Computed values

amorphous Al2O3 with 7.2 F per nm², surface Al atom (bonded to F and 4 O, and to C of the adsorbate; 1.7 Å below the adsorbate-free surface's top heavy atom) beside intact adsorbed Pt(MeCp)Me3, coverage 0.90 per nm²
functional: PBEsol ΔSCF on r2SCAN+rVV10 geometries
remark: its lab check passed, but had no case like this; one small patch, and a learned potential made the glass; the surface is metastable, as it has a lower form; its calibration, in a metal, may not carry over
EB(Al 2p3/2) (adsorbate-free surface E_vac = 0, calibrated to one experimental line): 81.07 eV

monoclinic ZrO2 [P21/c], Tc on Zr's site, net spin 2 μB at charge +1 and 3 μB at charge 0
functional: DD-r2SCAN + one-dimensional multiphonon theory with HSE06 coupling
remark: the host also self-traps holes; from an extrapolated curve; depends on where the coupling is taken; such values missed their lab check badly, and real capture can be far faster
direct multiphonon hole capture cross-section at room temperature, charge state 0: 1.6e-17 cm²

gaseous ZrCl3(OEt), name: trichloro(ethoxo)zirconium
functional: binary-encounter-Bethe (BEB) theory on G0W0 levels//ωB97X-D3(BJ)
remark: not checked against measurements
Maxwellian-averaged ionization rate coefficient at an electron temperature of 2 eV: 3.4e-16 m³/s
Maxwellian-averaged ionization rate coefficient at an electron temperature of 3 eV: 3.5e-15 m³/s
Maxwellian-averaged ionization rate coefficient at an electron temperature of 5 eV: 2.6e-14 m³/s
Maxwellian-averaged ionization rate coefficient at an electron temperature of 10 eV: 1.5e-13 m³/s

the reactant complex of the gas-phase ligand exchange SnH3(CH3) + AlH3 → SnH4 + AlH2(CH3), singlet
functional: PW6B95-D3(BJ)//ωB97X-D3(BJ)
remark: not checked against measurements
ΔH_298 with respect to the isolated reactants: -39.4 kJ mol⁻¹

additional C atom in a-Ti35Al15N50, in one cell, at the most stable site, with nearby atoms Ti 1.95, Al 1.97, Ti 2.08, Ti 2.22, Ti 2.32, Ti 2.48 Å away, without zero-point energy
functional: RPBE on rescaled r2SCAN geometries
remark: not checked against measurements; the glass itself settled at a site, which makes this unsure; a learned potential made the glass
heat of solution per atom at the most favorable site, relative to diamond: -0.53 eV

monoclinic hafnium dioxide, carbon interstitial (C(i)), neutral defects, 1 × 10²⁰ cm⁻³, directionally averaged
functional: r2SCAN + T-matrix and Boltzmann transport
remark: this method missed its lab check; the host's anharmonic force constants fit less well than usual; its structure depends on the supercell's size
phonon thermal conductivity at 200 K: 17.2 W/(m K)
phonon thermal conductivity at 400 K: 8.61 W/(m K)
phonon thermal conductivity at 600 K: 5.94 W/(m K)

aqueous Cd(OH)(H2O)2-TeH + OH⁻ reaction (Cd–Te cleavage, CdTe cluster model), reactants plus 3 explicit H2O, etchant conc. 1 M, hydrolysis route
functional: ωB97M-V/SMD//B3LYP-D4
remark: this method missed its lab check; a structure keeps a stray imaginary mode; includes the metal's uptake of water; the metal may hold too few waters
ΔG of the reactant complex vs. separated reactants (25 °C): -17.4 kJ mol⁻¹
activation free energy ΔG‡ for breaking the Cd-Te bond at 25 °C (referenced to infinitely separated reactants): 38.6 kJ mol⁻¹
free energy of the product complex with respect to the isolated reactants at 25 °C: 33.0 kJ mol⁻¹

pre-reaction complex of the gas-phase ligand exchange Ta(CH3)3Cl2 + Zn(C2H5)2 → Ta(C2H5)(CH3)2Cl2 + Zn(C2H5)(CH3), spin singlet
functional: PW6B95-D3(BJ)//ωB97X-D3(BJ)
remark: not checked against measurements
ΔH_298 with respect to the isolated reactants: -20.6 kJ mol⁻¹